Calculated properties

At the transition-state theory on optB88-vdW//r2SCAN+rVV10 level, the reaction O-[C4H12NSi]* + Ru(acac)3 → O-Ru(acac)2* + [C4H12NSi]acac (Ru(acac)3 = tris(acetylacetonato)ruthenium) at a full inhibitor layer of bis(dimethylamino)dimethylsilane (bound by SiMe2(NMe2)2 + H* → SiC4H12N* + C2H7N; 0.7 per nm²) on methylated amorphous SiO2 (a model of SiOCH), with 2.8 Si-CH3 and 1.4 OH per nm² (1.45 nm² cell, gas at 10 Pa) (remark: not checked against measurements; a higher saddle may lie on the way; crowded by its periodic images; one patch of a glass that a learned potential made; the slab may have a lower form; with estimated vibrations) shows a log10 of the rate constant of the reaction from the adsorbed state in s⁻¹ (250 °C) of -25.0.
At the transition-state theory on rev-vdW-DF2//r2SCAN+rVV10 level, the reaction Ti(NMe2)4 → Ti(NMe2)3* + NMe2* (Ti(NMe2)4 = tetrakis(dimethylamido)titanium) at a full inhibitor layer of bis(dimethylamino)dimethylsilane (bound by SiMe2(NMe2)2 → SiC6H17N2* + ½ H2; 1.9 per nm²) on pristine Ru(0001) (supercell area 1.57 nm², p_gas = 10 Pa) (remark: not checked against measurements; a structure isn't fully relaxed; from a constrained structure, not a true saddle; the inhibitors move aside, over an unknown barrier; with estimated vibrations) shows a log10 of the rate constant of the reaction from the adsorbed state in s⁻¹ (250 °C) of -17.6.